CuIr2Ag (P4/mmm, #123) | HSE06 | volume: 14.4 Å³/atom
Al2GaP2Sb (I-4m2, #119) | PBEsol | C33: 109.9 GPa | C44: 47.96 GPa | νH: 0.270 | Vickers hardness (empirical model): 5.924 GPa | longitudinal wave speed cL in a polycrystal: 5.806 km/s | polycrystalline transverse sound velocity: 3.259 km/s
Ga3Co2Ir (P4/mmm, #123) | r2SCAN (remark: doubtful: two programs disagree under PBEsol) | lattice parameter c: 8.758 Å
V6CO2 (P-31m, #162) | HSE06 | DOS near EF (about ±0.2 eV): 0.515 states/eV per atom